First-principles data

According to r²SCAN ΔSCF on r²SCAN+rVV10 geometries, a surface Ru atom (bonded to 9 Ru, and to Cl of the adsorbate; 1.2 Å below the adsorbate-free surface's top heavy atom; one of 2 alike) beside intact adsorbed NbCl5 on (2×2)-O/Ru(0001) (0.25 ML, hcp hollow) (coverage 0.99 per nm²) (remark: its lab check passed, but had no case like this) has a core-level Ru 3d5/2 binding energy (from the Fermi level, calibrated to one measured line) of 279.64 eV, a core-level Ru 3d5/2 binding-energy shift (relative to the substrate's own line) of -0.35 eV, an initial-state part of the Ru 3d5/2 shift (relative to the substrate's own line) of -0.31 eV and a final-state (screening) part of the Ru 3d5/2 shift (relative to the substrate's own line) of -0.04 eV.

According to PBEsol ΔSCF on r²SCAN+rVV10 geometries, a Ru atom (bonded to 3 Ti of the surface) of reacted RuO4 (split into Ru (on Ti) and 4 × O (on Ti)) on bare TiN(111), ending in Ti (coverage 1.08 per nm²) (remark: its lab check passed, but had no case like this; its calibration, in a metal, may not carry over; other products may be lower; less sure for a transition metal in a compound) has a core-level Ru 3d5/2 binding energy (from the Fermi level, calibrated to one measured line) of 278.81 eV.

At the r²SCAN ΔSCF on r²SCAN+rVV10 geometries level, a Ru atom (in a molecule with no bond to the surface; bonded to 7 C) of intact adsorbed tricarbonyl(2,3-dimethylbutadiene)ruthenium on hydroxylated α-Al₂O₃(0001) surface with 15.3 bridging OH groups per nm² (coverage 0.73 per nm²) (remark: its lab check passed, but had no case like this; its calibration, in a metal, may not carry over; less sure for a transition metal in a compound) shows a core-level Ru 3d5/2 binding energy (from the vacuum level of the adsorbate-free surface, calibrated to one measured line) of 286.13 eV.